Simulation summary

Crystal & Case & Method & Remark & Result \\
\hline
O vacancy with 2 added F near the a-SiO$_2$/a-InGaZnO$_4$ interface (model 2) & distance from interface 1 into the amorphous SiO$_2$: 1.7 Å & HSE06 hybrid DFT & one site in one model; not checked against measurements & energy released on binding 2 free F atoms at constant charge 0 11.52 eV; binding energy of 2 F relative to free atoms (positive = bound), with the Fermi level at the conduction band minimum of amorphous InGaZnO$_4$ 11.52 eV \\
an O vacancy with added 2 F near the interface of amorphous Al2O3 on amorphous InGaZn4O7 & 0.2 Å into the amorphous Al2O3 from interface 1 & HISS & one site in one model; a nearby site is lower; a lower state of another sort isn't counted; not checked against measurements & energy released on binding 2 free F atoms at constant charge +1 8.25 eV \\